crystal & case & functional & remark & ⁷¹Ga quadrupolar coupling constant C_Q [MHz] \\
\hline
non-crystalline InGaZnO₄ & Ga atom (bonded to 5 O at 1.86 to 1.96 Å), defect-free, quenched sample 6 & HSE06 on r2SCAN geometries & such values missed their lab check; a learned potential made the glass & 11.8 \\